{"formula": "Se", "sg": "#221", "case": "+2.4% biaxial strain in the (001) plane", "xc": "LDA", "remark": "doubtful", "mean Fermi velocity ⟨vF⟩ [10⁵ m/s]": 15.23}
{"formula": "VSnS2Se2", "sg": "#156", "xc": "rev-vdW-DF2", "density [g cm⁻³]": 4.976, "average nearest-neighbor distance [angstrom]": 2.530, "a-axis lattice constant [angstrom]": 3.575, "c-axis lattice parameter [angstrom]": 11.81, "avg. NN distance at the V site (6 neighbors) [angstrom]": 2.486}
{"formula": "wurtzite AlSb", "xc": "LDA", "density [g cm⁻³]": 4.291, "average nearest-neighbor distance [angstrom]": 2.651, "a-axis lattice constant [angstrom]": 4.321, "c-axis lattice parameter [angstrom]": 7.119, "avg. NN distance at the Sb site (4 neighbors) [angstrom]": 2.654, "measured": "AlSb (sphalerite, F-43m): density 4.218 g/cm³"}
{"formula": "Cs2MnPtI6", "sg": "#164", "xc": "GGA-PBE", "heat of formation [eV/atom]": -0.85}
{"formula": "PdHg2Zn", "sg": "Pmm2", "case": "+1.5% biaxial strain in the (001) plane", "xc": "GGA-PBEsol", "electronic density of states near the Fermi level (within about 0.2 eV) [states/eV per atom]": 0.343, "average in-plane normal stress (+ tensile, − compressive) [GPa]": 0.786}
{"formula": "ordered Hf0.6Zr0.4S2", "sg": "#12", "case": "+2% uniaxial strain along [010], other dimensions held", "xc": "PBE+D3(BJ)", "calculated band-gap energy [eV]": 0.82}
{"formula": "AlScTa2O8", "sg": "#3", "xc": "GGA-PBEsol", "d_min(Sc–first shell) [angstrom]": 2.038, "maximum first-shell Sc–neighbour separation r_max [angstrom]": 2.137}
{"formula": "In3BN4", "sg": "#156", "xc": "r²SCAN", "average electron effective mass [m₀]": 0.07}
{"formula": "LaNiIn2", "sg": "#65", "case": "+0.75% shear strain between [001] and [100]", "xc": "GGA-PBEsol", "average nearest-neighbor distance [angstrom]": 2.739, "d_min(In–first shell) [angstrom]": 2.502, "maximum first-shell In–neighbour separation r_max [angstrom]": 2.796}
{"formula": "NaTiNBr", "sg": "R3m", "case": "+1.5% biaxial strain in the (0001) plane", "xc": "AM05", "remark": "doubtful", "electronic density of states near the Fermi level (within about 0.2 eV) [states/eV per atom]": 0.362, "spin polarisation of the electronic states near the Fermi level [%]": 74.92}
{"formula": "HfCoPdSi2", "sg": "#119", "xc": "MACE-MPA-0 (machine-learned potential)", "mean atomic volume [Å3/atom]": 14.5}
{"formula": "WS3", "sg": "#113", "xc": "HSEsol", "calculated Eg^dir [eV]": 2.002}